DFT results

formula; symmetry; theory; result
C₁₆H₆N₄O₄; No. 4; r2SCAN+rVV10 shifted to the HSE06 gap; "computed absorption onset relative to the band gap 0.15 eV; photon energy at which the direct absorption coefficient reaches 10 μm⁻¹ 2.25 eV; ideal solar cell efficiency for a 0.5 μm thick absorber with direct absorption only 14.3 %"
SrAg₉Zn₃; No. 12; r²SCAN; volume per atom 18.2 Å³/atom